Simulation summary

[HSE06] Cu5Sc (P6/mmm, hexagonal), Cu-site Pd (6-fold site), 10% Pd substitution: D(E) averaged from about 0.4 eV below to about 0.4 eV above E_F = 0.394 states/eV per atom